Computed values

amorphous Ga2O3, O atom (of a hydroxyl; neighbours Ga at 1.90 Å (which has 5 O), Ga at 2.10 Å (6 O); H at 0.973 Å; 0.97 Å from the defect) at interstitial H (charge +1; as a hydroxyl; nearest metals Ga at 2.3 Å, Ga at 2.6 Å, Ga at 2.7 Å, Ga at 2.7 Å and Ga at 2.9 Å), 1 eV broadening, energy scale calibrated to ZnO's measured peak by r²SCAN with half a core hole (remark: such values missed their lab check; a learned potential made the glass) => E_onset (O K-edge, σ = 0.25 Mb) 534.48 eV, intensity-weighted mean energy of the O K-edge absorption (528–548 eV) 540.23 eV, O K-edge XAS peak position (1st of 2 peaks) 537.3 eV, E_peak (O K-edge XAS, 2nd of 2 peaks) 541.1 eV
amorphous oxide with a metal composition of In:Ga:Zn = 2:3:1, O atom (neighbours Ga at 1.83 Å (which has 4 O), Ga at 1.94 Å (5 O), Zn at 2.25 Å (5 O), In at 2.38 Å (6 O); 2.39 Å from the defect) at an O vacancy (charge +2; the missing O was bonded to 2 Ga and 1 Zn; nearest metals Zn at 1.6 Å, Ga at 2.4 Å, Ga at 2.7 Å, Zn at 3.5 Å and Ga at 3.5 Å), spectral broadening 1 eV, measured ZnO peak used as the energy calibration standard by r²SCAN with a full core hole (remark: such values missed their lab check; a learned potential made the glass) => E_onset (O K-edge, σ = 0.25 Mb) 532.25 eV, intensity-weighted mean energy of the O K-edge absorption (528–548 eV) 538.60 eV, O K-edge XAS peak position (1st of 3 peaks) 534.5 eV, E_peak (O K-edge XAS, 2nd of 3 peaks) 537.4 eV, O K-edge XANES peak position (peak 3 of 3) 544.1 eV
amorphous oxide with a metal composition of In:Ga:Zn = 5:1:6, O atom (neighbours Zn at 2.00 Å (which has 4 O), Zn at 2.03 Å (4 O), In at 2.18 Å (6 O), In at 2.40 Å (6 O)), sample 6, generated by quenching, no defect introduced, smeared by 1 eV, energy axis anchored to the peak position measured for ZnO by LAK with a full core hole on r²SCAN geometries (remark: such values missed their lab check; a learned potential made the glass) => E_onset (O K-edge, σ = 0.25 Mb) 531.58 eV, intensity-weighted mean energy of the O K-edge absorption (528–548 eV) 538.01 eV, O K-edge XAS peak position (1st of 3 peaks) 533.4 eV, E_peak (O K-edge XAS, 2nd of 3 peaks) 537.3 eV, O K-edge XANES peak position (peak 3 of 3) 545.3 eV
amorphous InZnO_x (In/Zn = 2/1), hydroxyl's O at interstitial H (charge +1) by r²SCAN with half a core hole (remark: such values missed their lab check; a learned potential made the glass; some sites aren't minima in HSE06; some sites include a lasting rearrangement of the glass) => mean O K-edge NEXAFS onset of the 10 sites having 3 In as bonded neighbours (threshold of 0.25 Mb, spectra broadened by 1 eV and calibrated to the experimental peak of ZnO) 533.35 eV, ⟨E_onset⟩ of O K-edge XAS over the 3 sites bound to 1 In and 1 Zn (σ = 0.25 Mb, 1 eV smearing, energy scale set by the measured ZnO peak) 533.05 eV, ⟨E_onset⟩ of O K-edge XAS over the 4 sites bound to 1 In and 2 Zn (σ = 0.25 Mb, 1 eV smearing, energy scale set by the measured ZnO peak) 533.65 eV, centroid of the O K-edge X-ray absorption spectrum between 528 and 548 eV, broadened by 1 eV, aligned to the experimental peak of ZnO and averaged over 32 sites 539.88 eV, O K-edge XANES centroid energy (min. of 32 sites, range 528–548 eV, broadening 1 eV, calibrated to the expt. ZnO peak) 539.37 eV, highest O K-edge XAS centroid among 32 sites (528–548 eV window, 1 eV broadening, aligned to the experimental peak of ZnO) 540.28 eV